Calculated properties

| formula | symmetry | functional | result |
|---|---|---|---|
| BaLaAuSe3 | P21/m | r²SCAN+rVV10 | nearest neighbours (Au–Se) 2.66 Å; nearest neighbours (La–Se) 2.96 Å; nearest neighbours (Ba–Se) 3.30 Å |
| CuPtSc2 | Fm-3m | r2SCAN meta-GGA | nearest neighbours (Sc–Cu) 2.82 Å; nearest neighbours (Sc–Pt) 2.82 Å |
| I6MgPu2 | C2/m | r²SCAN+rVV10 | nearest neighbours (Mg–I) 2.93 Å; nearest neighbours (Pu–I) 3.14 Å |
| CaK2Se4U | P2/m | r²SCAN+rVV10 | nearest neighbours (U–Se) 2.80 Å; nearest neighbours (Ca–Se) 2.95 Å; nearest neighbours (K–Se) 3.23 Å |
| CeLi2PaTe4 | P2/m | r²SCAN+rVV10 | nearest neighbours (Li–Te) 3.02 Å; nearest neighbours (Pa–Te) 3.13 Å; nearest neighbours (Ce–Te) 3.18 Å |
| HfOSe | P213 | r2SCAN meta-GGA | nearest neighbours (Hf–O) 2.10 Å; nearest neighbours (Hf–Se) 2.65 Å |
| BaRh2 | P6_3/mmc | r2SCAN meta-GGA | nearest neighbours (Rh–Rh) 2.72 Å; nearest neighbours (Ba–Rh) 3.25 Å |
| Fe2Sn | Pnma | r2SCAN meta-GGA | nearest neighbours (Fe–Fe) 2.53 Å; nearest neighbours (Fe–Sn) 2.69 Å |
| Co2CuNi3 | P4/mmm | r2SCAN meta-GGA | nearest neighbours (Co–Ni) 2.44 Å; nearest neighbours (Cu–Cu) 2.46 Å; nearest neighbours (Ni–Ni) 2.46 Å |
| dodecacalcium hepta-aluminate | I-4 | r2SCAN meta-GGA | nearest neighbours (Al–O) 1.72 Å; nearest neighbours (Ca–O) 2.13 Å |
| AuLaSn2 | Immm | r2SCAN meta-GGA | nearest neighbours (Au–Sn) 2.71 Å; nearest neighbours (La–Sn) 3.31 Å |
| HfPd9Ti2 | P4/mmm | r2SCAN meta-GGA | nearest neighbours (Pd–Pd) 2.75 Å; nearest neighbours (Ti–Pd) 2.75 Å; nearest neighbours (Hf–Pd) 2.78 Å |
| TlCdTeBr | P3m1 | r²SCAN+rVV10 | nearest neighbours (Cd–Br) 2.68 Å; nearest neighbours (Cd–Te) 2.82 Å; nearest neighbours (Tl–Br) 3.20 Å |
| Sc2TeO6 | P42/mnm | r2SCAN meta-GGA | nearest neighbours (Te–O) 1.92 Å; nearest neighbours (Sc–O) 2.09 Å |
| B2Ru5WY2 | P4/mbm | r2SCAN meta-GGA | nearest neighbours (Ru–B) 2.24 Å; nearest neighbours (W–Ru) 2.66 Å; nearest neighbours (Y–B) 2.78 Å |
| Mo3Ti4 | C2/m | r2SCAN meta-GGA | nearest neighbours (Mo–Mo) 2.64 Å; nearest neighbours (Ti–Mo) 2.67 Å |